Simulation summary

DFT (r2SCAN) predicts that RbBaLaWO6 (R3) has a density of 6.68 g/cm³, an energy above competing phases of 31 meV/atom and a cohesive energy of 6.07 eV/atom.
DFT (r2SCAN) gives LuHfOs2 (Fm-3m) (no spin) a density of 17.35 g/cm³, a cohesive energy of 7.23 eV/atom and a states at Fermi level of 0.53 per eV per atom.
DFT (r2SCAN) gives Mg₃Ti₆C₂N₇ (No. 88) a density of 4.52 g/cm³, a cohesive energy of 5.97 eV/atom and a states at Fermi level of 0.139 per eV per atom.
DFT (r2SCAN) predicts that RbAg2F7 (Pnma) has a density of 4.30 g/cm³, an energy above competing phases of 18 meV/atom and a cohesive energy of 2.86 eV/atom.
DFT (r2SCAN) predicts that Li2TcO3 (C2/m) has a density of 5.12 g/cm³, an energy above competing phases of -74 meV/atom and a cohesive energy of 5.00 eV/atom.
DFT (PBE) predicts that SrCaFeH₆ (No. 216) has a density of 3.31 g/cm³, an energy above competing phases of 12 meV/atom and a cohesive energy of 2.97 eV/atom.
DFT (r2SCAN) gives Sr₂CoO₂Br₂ (No. 139) a density of 5.05 g/cm³, an energy above competing phases of 8 meV/atom and a cohesive energy of 4.64 eV/atom.
As measured, CaCO3 (calcite, R-3c) has a density of 2.71 g/cm³ (at STP). optB86b-vdW predicts that CaCO₃ (No. 182) has a density of 2.68 g/cm³ and an energy above competing phases of 15 meV/atom.
DFT (PBEsol) predicts that Ti3O (Fddd) has a density of 5.03 g/cm³ and a states at Fermi level of 0.78 per eV per atom.
r2SCAN+rVV10 gives HfZrO2S2 (P4mm) a density of 7.48 g/cm³, an energy above competing phases of 20 meV/atom and a cohesive energy of 6.92 eV/atom.
DFT (r2SCAN) predicts that NaCuPt₂O₆ (No. 65) has a density of 8.48 g/cm³, an energy above competing phases of -14 meV/atom, a cohesive energy of 4.19 eV/atom and a states at Fermi level of 0.33 per eV per atom.
DFT (r2SCAN) gives CaAs (No. 189) a density of 3.62 g/cm³, an energy above competing phases of -43 meV/atom and a cohesive energy of 3.76 eV/atom.